First-principles data

LDA predicts that InGa2AlN2P2 in P1 (remark: doubtful: it includes the strain energy of another functional's geometry) has an energy of mixing from In3AlN2P2 and Ga3AlN2P2 in the Cm structure of 39.63 meV/atom.

LDA predicts that In2GaAlN2P2 in P1 (remark: doubtful: it includes the strain energy of another functional's geometry) has an energy of mixing from In3AlN2P2 and Ga3AlN2P2 in the Cm structure of -9.043 meV/atom.